{"compound": "clean (110) facet of InAs", "system": "etch step *AsH + HF(g) → F (on 1 In) + *AsH-H (HF splitting its H-F bond; once the site has reacted with 1 HF), 1.57 nm² cell", "method": "r2SCAN+rVV10", "remark": "the product is barely a minimum", "length of the newly formed As–H bond in the product [Å]": 1.53}